Calculations on the C_{O}-La_{Hf} associate in ordered Hf0.5Zr0.5O2 (space group Pc) (polar orthorhombic phase, Hf and Zr in alternate (001) planes, charge 0, spin 1/2, on the O site with 2 Hf and 2 Zr at a mean 2.19 Å, about C1 symmetry, nucleus: La with 7 O at 2.29 to 2.79 Å and 1 C at 2.58 Å, part of the defect, 2.58 Å from the atom with the most spin) with PBEsol on HSE06 geometries (remark: this charge is never the stable one) yield a net spin on the atom (in its Voronoi cell) of 0.021 electrons.
With r2SCAN+rVV10//rev-vdW-DF2, we obtain for the reaction C6H6* → cyclo[CCHCHCHCHCH]* + H* on Si-terminated Mo3Si(110) precovered with 17.7 Si per nm² (1.35 nm² cell) (remark: not checked against measurements; the surface itself rearranges; the layer rearranges into a lower form than its reference; the search may have missed a lower arrangement of the layer) a reaction energy (each species adsorbed separately) of -0.38 eV.